Simulation summary

crystal; space group; system; method; C12 [GPa]; C44 [GPa]; maximum local spin moment [μ_B]; Poisson's ratio ν_H in the Hill approximation; polycrystalline P-wave velocity [km/s]; transverse elastic wave velocity in the polycrystal [km/s]
VPtSi; F-43m; on the lattice of VNiSi; DFT (PBEsol); 358.3; 71.16; 0.680; 0.433; 6.294; 2.163